First-principles data

r2SCAN run on Ga2InSb3 (space group I-4m2, #119), (100) surface plane, 6.6 Å film finished: mean distance to the nearest neighbour = 2.697 Å, distance between the film's outermost nuclei = 5.092 Å, shortest distance between two atoms = 2.656 Å